Simulation summary

Rb3ReO5 (space group P-1), (10-1) surface
functional: r²SCAN
IP: 3.82 eV

Bi6O6TeBr4 (space group R-3m)
functional: HSE
calculated E_g (direct): 2.15 eV
density ρ: 7.38 g cm⁻³
energy relative to competing phases: 140 meV per atom

rhombohedral O6SZn7 (space group R3)
functional: an optimally tuned hybrid with spin-orbit coupling
calculated VBM–CBM gap: 3.36 eV

trigonal Pt2HfS6 (platinum hafnium sulfide) (space group P-31m)
functional: r2SCAN+rVV10
total magnetic moment per atom: 0.00 Bohr magnetons per atom

orthorhombic ZnSn3O7 (zinc tin oxide) (space group Pmn21)
functional: r²SCAN
total magnetic moment per atom: 0.00 Bohr magnetons per atom

hexagonal KF (potassium fluoride) (space group P63/mmc)
functional: HSE
calculated VBM–CBM gap: 7.85 eV
lab value: KF (NaCl structure, Fm-3m): band gap 11.0 eV (approximate value)

tetragonal YZr2N3 (yttrium zirconium nitride) (space group P4/nmm)
functional: linear response in PBEsol
electron-phonon coupling parameter λ_el-ph: 0.67

rhombohedral intermetallic ThSc3Ru4 (space group R-3m)
functional: r²SCAN
atomic volume: 17.6 A^3/atom